formula; symmetry; case; functional; relative enthalpy ΔH vs. the Cmcm polymorph [meV per atom]
RbHS; Cmc2₁; at 3 GPa; LDA; -13.08